We ran GGA-PBEsol on Pb7SnS8 (P4/mmm) (remark: without LO-TO splitting) and found that its top optical phonon is 217 cm⁻¹.
We ran PET-OMat-S (machine-learned potential) on SnHfO3 (P21/m, #11) (remark: without LO-TO splitting) and found that its top optical phonon is 652 cm⁻¹.